Calculated properties

With DLPNO-CCSD(T)/CBS//B3LYP-D4 plus ωB97M-V/SMD solvation, we obtain for the aqueous reaction H3PO4 + Zn(OH)(OGa(OH)2(H2O))(H2O)2 → Zn(OH)(OP(O)(OH)2)(H2O)2 + Ga(OH)3(H2O) (1 M undissociated species in pure water, implicit solvent only) (remark: checked against only a few measurements) a ΔG at 25 °C of -10.0 kJ/mol.